crystal, symmetry, case, theory, remark, result
monoclinic AlIn3O8Sn, Cm, -, r2SCAN0, doubtful: it includes the strain energy of another functional's geometry, alloy formation enthalpy from the C2/m parent compounds In4SnO8 and Al4SnO8 4.073 meV per atom
tetragonal ordered MgS0.5Se0.5, I-42d, -3% (001) biaxial strain, DFT-PBEsol, -, lowest zone-center optical phonon frequency (negative if imaginary) 77.46 1/cm; orientation-averaged phonon thermal conductivity at 300 K 9.476 W/mK; phonon thermal conductivity κph in the plane normal to c at 300 K 9.441 W/mK; c-axis phonon thermal conductivity κph at T = 300 K 9.547 W/mK; lattice thermal conductivity (κxx + κyy + κzz)/3 at 300 K with one isotope per element 9.853 W/mK
CsNa2BiBr6, R3, -, DFT-PBEsol, -, formation energy -1.41 eV/atom
D019 YAl3, P63/mmc, -, r2SCAN+SOC, doubtful, N(E) within ~0.2 eV of EF 0.281 states/eV per atom
orthorhombic Ba2CaSrTe4, Cmmm, -, LDA (VWN), doubtful, conduction-band effective mass 0.36 m_e
orthorhombic CsI3Zn, Cmc21, 6 GPa, DFT-r2SCAN, -, lowest zone-center optical phonon frequency (negative if imaginary) 18.90 1/cm; mean high-frequency relative permittivity 4.431; zero-frequency electronic refractive index (directional average) 2.105
trigonal C4SiTaTi2, P3m1, -, DFT-PBEsol, without LO-TO splitting, highest-frequency Γ mode without LO–TO splitting 753 1/cm
SnHfSi2O7, C2, -, DFT-PBEsol, -, Voigt–Reuss–Hill shear modulus 62.44 GPa; E_Hill 160.1 GPa; ν (Hill average) 0.282; vL (polycrystal) 6.092 km/s; transverse sound velocity vt of the polycrystalline aggregate 3.356 km/s